Calculated properties

gaseous Ga(CH2Ph)Cl (name: (benzyl)chlorogallium) was studied in ωB97M-V//ωB97X-D3(BJ) (remark: not checked against measurements), where its electron affinity (adiabatic) equals 2.25 eV.